crystal & space group & theory & result \\
\hline
MgLi$_2$SiSe$_4$ & No. 121 & optB88-vdW & electron effective mass m* 0.24 m0 \\
Fe$_4$Co$_3$ & No. 139 & MACE-MPA-0 (machine-learned potential) & lowest zone-centre optic mode frequency (negative when imaginary) 126.3 1/cm \\